Calculated properties

formula & symmetry & case & functional & result \\
\hline
wurtzite CdSe & - & molybdenum-on-cadmium substitution & DD-RSH-CAM & nearest-neighbor Mo-Se distance (charge state +2) 2.42 Å; off-centre displacement of the Mo atom at charge +2 0.02 Å; nearest-neighbor Mo-Se distance (charge state +1) 2.51 Å; off-centre displacement of the Mo atom at charge +1 0.15 Å; nearest-neighbor Mo-Se distance (charge state 0) 2.60 Å; off-centre displacement of the Mo atom at charge 0 0.07 Å \\
As2Se3 & C2/m, monoclinic & molybdenum-on-arsenic substitution, 4i Wyckoff site, 6 Se neighbours, mean distance 2.68 Å & DD-RSH-CAM & nearest-neighbor Mo-Se distance (charge state +1) 2.57 Å; off-centre displacement of the Mo atom at charge +1 0.16 Å; nearest-neighbor Mo-Se distance (charge state 0) 2.60 Å; off-centre displacement of the Mo atom at charge 0 0.17 Å \\